Simulation summary

first transition state in the aqueous cleavage of the Si-Ge bond of SiH2-Ge on an edge of a ten-atom cage cut from silicon and capped with H, as on a (100) face, with Si elsewhere (a cluster model of SiGe) by water, 3 further explicit waters, in pure water, direct path with no adduct; at this point: Si-O forms, Si-Ge breaks and 2 H transfers by ωB97M-V/SMD//B3LYP-D4 => Wiberg bond index of the Si–Ge bond to the leaving group 0.32, IAO atomic charge at the Si centre 0.75 e, charge of the departing Ge atom in the intrinsic atomic orbital basis -0.40 e, Wiberg bond index of the forming Si–O bond 0.57